Computed values

Formula	Space group	Case	Functional	Remark	top zone-centre optical mode [cm-1]
V2Pd8NiRu	C2/m	+0.8% uniaxial strain along [010]	PET-OMat-S (machine-learned potential)	without LO-TO splitting	230